Computed values

With RPBE//r2SCAN+rVV10, we obtain for the reaction MoF6 → MoF5* + F* (dissociative adsorption) on adsorbate-free Co(0001) (periodic surface cell, 0.84 nm²) (remark: not checked against measurements) an adsorption energy before reaction (negative if bound) of -0.29 eV, a reaction energy (from the separated reactants to the product) of 0.32 eV and a reaction energy (from the separated reactants to the product, at the best site found) of 0.40 eV.